Compound, Case, Theory, Remark, Gibbs energy barrier at 25 °C (largest rise from the reactants or any minimum reached first) [kJ/mol], "Log10 of the Eyring rate per bond in s⁻¹ (25 °C, 1 mol/L of preassociated etchant)"
wet-etch step in which aqueous HF2⁻ and NH4⁺ together break the Ge-Si bond of the SiGe model GeH3-SiH3, "3 further explicit waters, etchant at 1 mol/L, its parts already together, direct path with no adduct", LC-ωPBE-D3(BJ)/SMD//B3LYP-D4, this method missed its lab check; ωB97M-V's barriers for Ge and SiGe are far above those from measured etch rates, 172.0, -17.3